First-principles data

amorphous HfO2 with a surface fluorine density of 6.7 nm⁻², As atom (bonded to 3 H, and to Hf of the surface) of intact adsorbed AsH3, coverage 0.84 × 10¹⁴ cm⁻² / HSE06 ΔSCF on r²SCAN+rVV10 geometries (remark: not checked against measurements; one small patch, and a learned potential made the glass; the surface is metastable, as it has a lower form; a bond of the surface opens) / core-level As 3d5/2 binding-energy shift (relative to As bonded to 3 H in gaseous AsH3): 0.16 eV
wurtzite Al0.75Sc0.25N carrying Si on the cation sublattice at 8.33% site occupancy and C on the anion sublattice at 8.33% site occupancy, fully relaxed, single Al32Sc12Si4C4N44 SQS / r²SCAN+rVV10 / effective coordination number of N: 3.7
monoclinic ZrO2 (P21/c), Nb_Zr center, charge state -1, total spin 1, approximate point group C1 / r²SCAN on HSE06 geometries / net spin on all the Nb atoms: 1.39 electrons / net spin on all the O atoms: 0.42 electrons / net spin on all the Zr atoms: 0.19 electrons
α-quartz GeO2 (P3121), Y_Ge center, M_tot = 1 μ_B at q = 0, M_tot = 0 μ_B at q = -1 / DFT (r2SCAN) (remark: the same atoms are lower as another defect; such values missed their lab check) / relaxation energy (charge 0, from the geometry of charge -1): 0.60 eV / relaxation energy (charge -1, from the geometry of charge 0): 1.43 eV
ferroelectric o-phase (Pca21) ZrO2 (001) layer between two grounded N-terminated HfN (111) contacts, d = 8 cation planes, B1-phase HfN strained to be commensurate with the film, one domain, abrupt junctions, P referred to the cubic fluorite parent phase / r²SCAN+rVV10 (remark: not checked against measurements) / mean out-of-plane polar cation-anion offset in the bulk: 0.29 Å
the reaction HCOOH* → HCO* + OH* on Ru(10-15) precovered with 1.8 acac per nm², 1.69 nm² cell, acac: acetylacetonate / r²SCAN+rVV10//rev-vdW-DF2 (remark: the same calculation in rev-vdW-DF2 missed its lab check on clean surfaces' barriers; any barrier to entering the layer is left out) / energy of the transition state relative to the gas-phase reactant: -1.41 eV
rutile SnO2 (P42/mnm), Hg_Sn center, paramagnetic S = 1/2 center, net charge +1, roughly C2h geometry / hybrid DFT (HSE06) / net spin on all the Hg atoms: 0.16 electrons / net spin on all the O atoms: 0.85 electrons / net spin on all the Sn atoms: -0.01 electrons
bond-breaking step that turns adsorbed CH3CCC into adsorbed CH2CCC plus hydrogen adatom on Co/Si-terminated CoSi2(110) / RPBE//rev-vdW-DF2 / activation barrier from the adsorbed reactant: 0.79 eV
nitrogen ingress at the (111) face of molybdenum, most weakly bound atom of a 5.8 atoms/nm² N adlayer (3 per cell), the rest remaining adsorbed, from its most stable subsurface site within 2.15 Å of the surface to its most stable site at a depth of 2.15–4.3 Å / rev-vdW-DF2 + harmonic transition-state theory (remark: not checked against measurements) / log10 of the rate constant in s⁻¹ (200 °C): -3.5 / log10 of the rate constant in s⁻¹ (300 °C): -0.6 / log10 of the rate constant in s⁻¹ (400 °C): 1.4
a-In-Zn-O (cation ratio In:Zn = 5:1), O atom (of a hydroxyl; neighbours In at 2.18 Å (which has 4 O), In at 2.32 Å (6 O), In at 2.32 Å (6 O); H at 0.979 Å; 0.98 Å from the defect) at interstitial H (charge -1; as a hydroxyl; nearest metals In at 2.4 Å, In at 2.7 Å, In at 2.8 Å, In at 2.8 Å and Zn at 3.2 Å) / r²SCAN ΔSCF (remark: a learned potential made the glass; it may ionize in a larger cell; metals trap two of the electrons, and in HSE06 such forms are almost never as stable as charge +1; includes a lasting rearrangement of the glass; without the cell's charged background, about 0.2 eV higher per unit of positive charge) / core-level O 1s binding-energy shift (relative to its element's mean in the defect-free film): 2.01 eV
trigonal Pd2Al3 (P-3m1), free-standing 0.44 nm diameter [10-10] nanowire, modeled as a periodic Al4Pd3 cell of 7 atoms / PBEsol on rescaled r²SCAN geometries (remark: not checked against measurements; partly reconstructed from the ideal cut; run without spin, though it may be magnetic) / excess energy over the bulk crystal (0 K, surplus atoms referred to Pd metal): 1.470 eV/atom / excess energy per nominal surface area (0 K, surplus atoms referred to Pd metal): 1.64 J/m²
OH-terminated α-cristobalite SiO2(101) with 4.9 OH nm⁻² as single silanols, reaction O-H* + Ge(OMe)4 → O-Ge(OMe)3* + MeOH (first ligand exchange), in-plane supercell area of 1.63 nm² / RPBE//r²SCAN+rVV10 (remark: r2SCAN+rVV10 missed its lab check on barriers) / activation barrier (from the adsorbed state): 0.95 eV / transition-state energy (relative to the separated reactants): 0.87 eV / reverse barrier (from the adsorbed products): 1.05 eV